DFT results

Formula; Space group; Case; Functional; Remark; Surface energy [J/m2]; measured
orthorhombic C2HfNb(010) surface; Pmmn, No. 59; thickness t = 6.9 Å; DFT-PBE; -; 1.50; -
rock salt titanium(III) nitride(110) surface; -; thickness t = 9.0 Å; MEAM (force field); -; 2.62; -
stishovite (silicon(IV) oxide); -; (110) facet, thickness t = 14.8 Å; MACE-MPA-0 (machine-learned potential); -; 1.02; SiO2 (phase not stated): mean surface energy = 0.307 J/m² (silica)
monoclinic GeHfO7Sc2(010) surface; Cm, No. 8; thickness t = 8.8 Å; DFT-PBEsol; -; 1.16; -
monoclinic Pt3S2Se4(010) surface; Cm, No. 8; thickness t = 3.7 Å; DFT-PBE; doubtful: it includes the strain energy of another functional's geometry; 0.59; -
rhombohedral AlCInTe(11-20) surface; R3m, No. 160; thickness t = 3.6 Å; MACE-MPA-0 (machine-learned potential); -; 0.46; -
tetragonal Cd4MgSe2Te3(100) surface; I-4m2, No. 119; thickness t = 6.7 Å; DFT-PBEsol; -; 0.34; -
wurtzite aluminum monophosphide(11-20) surface; P63mc, No. 186; thickness t = 7.8 Å; PBEsol+D3(BJ); doubtful: it includes the strain energy of another functional's geometry; 1.14; -
PdCo2Si6; P-3m1; (10-10) surface, 13.1 Å film; CHGNet 0.3.0 (machine-learned potential); -; 1.08; -
orthorhombic B2HfTi(100) surface; Pmn21, No. 31; thickness t = 7.8 Å; PET-OMat-S (machine-learned potential); -; 2.81; -
hexagonal carborundum (SiC); P63/mmc, No. 194; (10-10) facet, thickness t = 5.0 Å; MACE-MPA-0 (machine-learned potential); -; 1.57; SiC (phase not stated): mean surface energy = 2.8 J/m² (ceramic)
orthorhombic Pd2Zn(010) surface; Pnma, No. 62; thickness t = 4.2 Å; revPBE; doubtful: it includes the strain energy of another functional's geometry; 1.14; -
tetragonal InLi2O4Sc(100) surface; I-4m2, No. 119; thickness t = 10.6 Å; DFT-PBEsol; -; 0.87; -
SrCu2O3; Pmmn; (100) surface, 7.9 Å film; DFT-PBEsol; -; 0.89; -
WP2; Cmc21; (010) surface, 22.3 Å film; SevenNet-l3i5 (machine-learned potential); -; 0.79; -
orthorhombic Al3AsN2(100) surface; Imm2, No. 44; thickness t = 4.9 Å; DFT-PBEsol; doubtful: it includes the strain energy of another functional's geometry; 1.31; -
yttrium hypocarbide electride(11-20) surface; -; thickness t = 10.7 Å; SevenNet-l3i5 (machine-learned potential); -; 1.05; -
cubic AlCuGa(110) surface; F-43m, No. 216; thickness t = 8.1 Å; PET-OMat-S (machine-learned potential); -; 1.07; -
PdSeS; Pca21; (100) surface, 5.7 Å film; DFT-PBEsol; -; 0.80; -
trigonal AsIn3Sb2(11-20) surface; P3m1, No. 156; thickness t = 9.0 Å; MACE-MPA-0 (machine-learned potential); -; 0.39; -
FeNiB2; Pmc21; (010) surface, 3.9 Å film; DFT-PBE; doubtful: it includes the strain energy of another functional's geometry; 2.65; -
hcp Fe; P63/mmc; (0001) surface, 3.8 Å film; DFT (LDA); doubtful; 3.51; Fe (phase not stated): mean surface energy = 2 J/m² (solid, at elevated temperature)
NaCl-type indium monoarsenide(001) surface; -; thickness t = 8.6 Å; DFT-PBE; -; 0.33; InAs (F-43m): surface energy = 0.43 J/m² (single crystal, (110) face, indentation)
rutile titanium(IV) oxide(001) surface; P42/mnm, No. 136; thickness t = 7.4 Å; DFT-PBE; -; 1.57; TiO2 (rutile, P42/mnm): mean surface energy = 2.2 J/m² (calorimetry)
monoclinic N2ScY(010) surface; C2/m, No. 12; thickness t = 8.3 Å; PW91; doubtful: it includes the strain energy of another functional's geometry; 2.35; -
zinc blende gallium mononitride(110) surface; F-43m, No. 216; thickness t = 11.1 Å; DFT (LDA); doubtful: it includes the strain energy of another functional's geometry; 2.12; -
trigonal Pb3Si3Sn2(11-20) surface; P3m1, No. 156; thickness t = 4.4 Å; PET-OMat-S (machine-learned potential); -; 0.26; -
zinc blende aluminium antimonide(110) surface; -; thickness t = 17.6 Å; LAK; doubtful: it includes the strain energy of another functional's geometry; 0.68; -
trigonal MgO2Zn(11-20) surface; P3m1, No. 156; thickness t = 6.6 Å; DFT-PBE; -; 1.10; -
RhWO2S2; Cmmm; (010) surface, 12.0 Å film; DFT-PBE; doubtful: it includes the strain energy of another functional's geometry; 0.52; -
tetragonal MoW2(001) surface; I4/mmm, No. 139; thickness t = 18.9 Å; DFT-PBEsol; -; 4.35; -
tetragonal FeGeTe4Tl2(100) surface; I-42m, No. 121; thickness t = 4.1 Å; DFT-PBEsol; -; 0.23; -